Computed values

We ran DFT (PBEsol) on LiCaUF8 in #82 and found that its calculated largest eigenvalue gap in the neighborhood of the Fermi level is 3.165 eV and its calculated E_gap (HOMO-LUMO) is 0.271 eV.
When the neutral scandium vacancy (V_Sc) (site 3 of 3) in Sc3In2GaN6 in #38 (24-atom cell) is calculated with HSE06 hybrid DFT, the calculated largest eigenvalue gap in the neighborhood of the Fermi level is 1.159 eV and the calculated E_gap (HOMO-LUMO) is 0.000 eV.
When lead-site antimony (Sb_Pb) (site 3 of 3) in Pb3Sn3Se2Te4 in #8 (1 in 9) is calculated with HSE06 hybrid DFT (remark: doubtful: the k-points may have missed a band edge, or a crossing of bands), the calculated largest eigenvalue gap in the neighborhood of the Fermi level is 0.391 eV and the calculated E_gap (HOMO-LUMO) is 0.000 eV.
When undoped SnS (Pnma) is measured, the band gap is 1.1 eV. When Nb substituting for Sn in alpha-SnS in Pnma (1 in 16) is calculated with PBE0 (remark: doubtful), the calculated largest eigenvalue gap in the neighborhood of the Fermi level is 1.175 eV and the calculated E_gap (HOMO-LUMO) is 1.175 eV.